DFT (r2SCAN) gives grain-boundary diffusion of Sn along the Σ11 (113)[11̄0] symmetric tilt boundary of fcc Ir (remark: this method missed its lab check) an energy of the segregated solute minus that at its most stable site in bulk Ir of -0.45 eV.